With r2SCAN+rVV10//rev-vdW-DF2, we obtain for the reaction Ti(cyclo[CCHCHCHCH])(Cp)* → Ti(Cp)* + cyclo[CCHCHCHCH]* on Al-terminated Al3Ti(110) (remark: this method puts whole depositions too far uphill) a reaction energy at infinite separation of the adsorbed species of 0.26 eV. Calculations on detachment of acac from BH in BHOC(CH₃)(CHC(CH₃)(O))* on Rh(211), with both fragments remaining adsorbed (acac: acetylacetonate) with rev-vdW-DF2 (remark: not checked against measurements; a bond is so stretched that an adsorbate may be little more than its pieces) yield a reaction energy at infinite separation of the adsorbed species of -0.10 eV. Calculations on the reaction MoO(PhMe)* → MoO* + PhMe* on Mo(110) with rev-vdW-DF2 (remark: this method puts whole depositions too far uphill) yield a reaction energy at infinite separation of the adsorbed species of 0.31 eV. With RPBE//r2SCAN+rVV10, we obtain for the reaction Cl* + H* → HCl(g) (recombinative desorption) at two neighbouring rebonded atoms at a step's foot (Si-Cl and Si-H) on otherwise Cl-saturated Si(001)(2×1) containing rebonded SB steps (slab model with a 4.73 nm² lateral cell) (remark: not checked against measurements) a reaction energy to the separated products of 2.70 eV, a ΔE(ads. products), pre-desorption reaction energy of 2.67 eV and a ΔE_des of the gaseous product of 0.04 eV.